compound; system; functional; remark; result
amorphous oxide of In and Zn in the atomic ratio 1:2; "Zn atom (bonded to 4 O; 3.39 Å from the defect) at an O vacancy holding one H (charge -1; as H on metal; the missing O was bonded to 2 In and 2 Zn; nearest metals Zn at 1.9 Å, Zn at 2.0 Å, In at 2.2 Å, In at 2.4 Å and Zn at 3.3 Å)"; r2SCAN meta-GGA; "such values missed their lab check; a learned potential made the glass; it may ionize in a larger cell; metals trap two of the electrons, and in HSE06 such forms are almost never as stable as charge +1"; "C_Q(⁶⁷Zn) 30.6 MHz; asymmetry η_Q of the quadrupole coupling tensor 0.36"
Ru(C₂H₃O₂)₂(H₂O)₄⁺ (aq); "octahedral, doublet, ligand bound by 2 carboxyl O; ligand, in any protonation state: acetate"; ωB97M-V/SMD//B3LYP-D4 with no outer waters; -; "Ru–O(carboxyl) Wiberg bond index 0.51; minimum ruthenium–water Wiberg bond index 0.30; largest Ru–O(water) Wiberg bond index 0.38"